Calculated properties

Mg2AgPd3Al4 (space group #1); MACE-MPA-0 (machine-learned potential) (remark: doubtful); excess enthalpy over a mechanical mixture of C2/m MgAg2Al2 and C2/m MgPd2Al2 -2.218 meV atom⁻¹